HfZrBr₇Cl (space group P1) by r²SCAN (remark: doubtful: it includes the strain energy of another functional's geometry) → mixing energy relative to HfZrCl₈ and HfZrBr₈ in the P2 structure 0.361 meV atom⁻¹
CaPd₂As₂ (space group I4/mmm) by PBE → enthalpy of formation -0.73 eV per atom
FeAl₂O₄ (iron(II) aluminate) (space group Fd3̄m) by PBE+U (remark: doubtful) → DOS within ~0.4 eV of E_F 0.393 states/eV per atom
BAl3P2As2 (space group P3m1), Pb substituting for B, 1 in 4 by r²SCAN → ΔE_sub -0.03 eV
TaCo₃, film, in (0001) orientation,, about 10 Å thick, with Ag for the outermost Co by PBE → net magnetic moment μ 0.10 Bohr magnetons per atom
In₂GaN₂As (space group P3m1) by PBEsol → DOS within ~0.2 eV of E_F 0.206 states/eV per atom
B-Ta2O5 (space group C2/c), (001) surface, 8.0 Å film by SevenNet-l3i5 (machine-learned potential) → surface energy 1.35 J/m²
ordered W₀.₅Mo₀.₅Te₂ (space group Pmn2₁) by r2SCAN+rVV10 → V/N 26.3 Å3/atom